PBE+D3(BJ) predicts that W4S3Se5 (space group #156) (+2% biaxial strain parallel to (0001)) has an electron band mass of 0.47 m0.
r²SCAN predicts that Ba2SnTiO6 (space group P4mm) (+1.5% shear strain between [001] and [100]) has an electron band mass of 0.52 m0.
PBE+D3(BJ) predicts that indium gallium selenide (In3GaSe4) (space group #156) (uniaxial strain ε = +1% along [11-20]) has an electron band mass of 0.07 m0.
GLLB-SC predicts that a 2D sheet of Bi2Sb4Se6Te3 (ε_biax = +1.2% in plane) has an electron band mass of 0.12 m0.
rSCAN gives a 2D sheet of MgI2 (magnesium diiodide) an electron band mass of 0.39 m0.
PBE predicts that BaPbHfZrO6 (space group Pmmm) (remark: doubtful) has an electron band mass of 0.65 m0.
mBJ gives tin zirconium titanium oxide (Sn2ZrTiO6) (space group #123) (remark: doubtful) an electron band mass of 0.91 m0.
PW91 gives indium aluminum oxide (InAl3O6) (space group #8) an electron band mass of 0.34 m0.